First-principles data

CaSeO₄ [No. 216] / PBE (remark: doubtful) / hole effective mass (harmonic mean over directions) 1.905 mₑ